1. monoclinic Cl8 In2 V3 (space group No. 12): r²SCAN+U+rVV10 b-axis electron effective mass 2.1 m_e, electron effective mass at 2° from c* 2.2 m_e, electron effective mass along a direction 2° from [100] 3.8 m_e
2. orthorhombic In1 La3 Sn6 (space group No. 65): r²SCAN interband part of Im ε(ω) at a photon energy of 0.5 eV 98, interband part of Im ε(ω) at a photon energy of 0.75 eV 59, interband part of Im ε(ω) at a photon energy of 1 eV 37, interband part of Im ε(ω) at a photon energy of 1.25 eV 28, interband part of Im ε(ω) at a photon energy of 1.5 eV 23, interband part of Im ε(ω) at a photon energy of 2 eV 20
3. tetragonal In1 Mg2 Na1 Se4 (space group No. 121): r²SCAN+rVV10 shifted to the HSE06 gap refractive index in the long-wavelength limit 2.16, optical permittivity ε_opt 4.68, RI at 589 nm 2.28, Δn(λ → ∞) 0.016, birefringence (λ = 589 nm) 0.024, Abbe number 12
4. monoclinic Ir4 La8 Sr1 (space group No. 12): r²SCAN stiffness matrix element C46 2.1 GPa
5. orthorhombic Ni4 Y1 Zn1 (space group No. 65): r²SCAN color coordinate L* 83, a* coordinate in CIELAB color space -2, CIELAB yellow-blue coordinate b* 5, C* (CIELAB color) 5
6. orthorhombic Ag3 Au1 Sr1 (space group No. 63): r²SCAN ρλ along the worst axis 19.2 ×10⁻¹⁶ Ω m²
7. orthorhombic Ca1 I5 K2 Li1 (space group No. 36): r²SCAN+rVV10 average Bader charge of K 0.84 e, average Bader charge of Li 0.89 e, average Bader charge of Ca 1.53 e, average Bader charge of I -0.82 e
8. monoclinic Co4 Er5 Si14 (space group No. 14): r²SCAN total magnetization excluding 4f moments 1.34 μB per formula unit, μ₀M (excl. 4f moments) 0.043 T, percent spin polarization at the Fermi level excluding 4f moments 20
9. tetragonal Ge1 Ti3 (space group No. 139): r²SCAN shortest Ti–Ge bond length 2.74 angstrom, nearest-neighbour Ti–Ti distance 2.74 angstrom
10. SrIr2Zn2 (space group I4/mmm): r²SCAN interband part of Im ε(ω) at a photon energy of 3 eV 16, interband part of Im ε(ω) at a photon energy of 5 eV 5.7
11. tetragonal Pt4 Sn3 Sr2 Ti1 (space group No. 115): r²SCAN largest spin magnetic moment in an atom-centered sphere 0.85 μ_B
12. tetragonal Hf4 Mn1 Pd1 (space group No. 123): r²SCAN magnitude of the Pd quadrupole coupling constant 81.6 MHz, highest ν_NQR(Pd) 24.5 MHz